Computed values

With MACE-MPA-0 (machine-learned potential), we obtain for Ba$_4$HfO$_{12}$Ru$_2$Sn [R$\bar{3}$m] an incompressibility of 98 GPa.

Calculations on Cs$_4$IrOS$_3$ [P1] with SevenNet-0 (machine-learned potential) (remark: not the ground state) yield an incompressibility of 13 GPa.

With r2SCAN, we obtain for LaRh2Pt3 [Cmmm] an incompressibility of 191 GPa.

With HSEsol+SOC, we obtain for Ba3RaTe4 [Pm-3m] an incompressibility of 32 GPa.

With PBEsol, we obtain for AlN$_6$NbW$_4$ [P3m1] an incompressibility of 273 GPa.

Calculations on Hg3Zn2Te5 [I-4m2] with MACE-MPA-0 (machine-learned potential) yield an incompressibility of 38 GPa.

Calculations on CaCuBi [F-43m] with PET-MAD-S 1.6 (machine-learned potential) yield an incompressibility of 49 GPa.

With EAM (force field), we obtain for Al$_{12}$CoNi$_3$Ta$_8$ [R$\bar{3}$m] (remark: doubtful: it relaxed to a cell whose proportions differ from the given one's by over 8%) an incompressibility of 124 GPa.

With r2SCAN, we obtain for AlCs$_2$F$_4$H [P4/mmm] an incompressibility of 27 GPa.

With PET-OMAD-S (machine-learned potential), we obtain for Cd$_2$Hg$_2$Mg$_5$Se$_{10}$Zn [Pm] an incompressibility of 48 GPa.

Calculations on AuCuPd$_5$Sn [Amm2] with PET-MAD-S 1.6 (machine-learned potential) yield an incompressibility of 151 GPa.

With PET-OMAD-S (machine-learned potential), we obtain for CuLaRhY [F$\bar{4}$3m] an incompressibility of 82 GPa.

Calculations on Al$_2$Cu$_4$Ni [Cm] with PBEsol yield an incompressibility of 154 GPa.

Calculations on AlFe$_3$Nb$_2$ [P6$_3$/mmc] with r2SCAN yield an incompressibility of 178 GPa.

With SevenNet-l3i5 (machine-learned potential), we obtain for Ag$_2$HgPd$_4$ [Immm] an incompressibility of 127 GPa.

With GAM, we obtain for CaS$_2$ [Immm] an incompressibility of 44 GPa.

With PBEsol, we obtain for AsBaBeH [P3m1] an incompressibility of 59 GPa.

With MACE-MPA-0 (machine-learned potential), we obtain for Fe$_2$Y$_5$ [C2/c] an incompressibility of 50 GPa.

With vdW-DF-C09, we obtain for BrH$_4$Sb [P4/nmm] an incompressibility of 25 GPa.

Calculations on Co$_2$RbSe$_2$ [I4/mmm] with PBEsol yield an incompressibility of 48 GPa.

With WC, we obtain for K2PdH6 [Fm-3m] an incompressibility of 17 GPa.

Calculations on CoFe$_2$Ni$_5$ [Cmmm] with PBEsol yield an incompressibility of 229 GPa.

With HSE06, we obtain for N$_8$Sc$_3$Ti$_5$ [R$\bar{3}$m] an incompressibility of 274 GPa.

With PBEsol, we obtain for NiPt$_2$Ru$_3$ [Cm] an incompressibility of 302 GPa.

Calculations on Mg2Sc2Pt3 [R-3m] with SevenNet-0 (machine-learned potential) yield an incompressibility of 94 GPa.

Calculations on Cd$_4$HgS$_4$Se [Imm2] with PET-MAD-S 1.6 (machine-learned potential) yield an incompressibility of 57 GPa.

Calculations on BiAs3Se6 [P21/m] with PET-MAD-S 1.6 (machine-learned potential) yield an incompressibility of 17 GPa.

Calculations on BaCu$_2$InSe$_4$ [I$\bar{4}$2m] with MACE-MPA-0 (machine-learned potential) yield an incompressibility of 46 GPa.

Calculations on AlCo$_2$ [Cmmm] with MEAM (force field) (remark: doubtful: it relaxed to a cell whose proportions differ from the given one's by over 8%) yield an incompressibility of 183 GPa.

Calculations on Sc3AlTe6 [R-3] with r2SCAN yield an incompressibility of 39 GPa.

With SevenNet-l3i5 (machine-learned potential), we obtain for Ti3Ir2Pt [P4/mmm] an incompressibility of 220 GPa.

With PBEsol, we obtain for AuCu$_2$Mg [I4/mmm] an incompressibility of 124 GPa.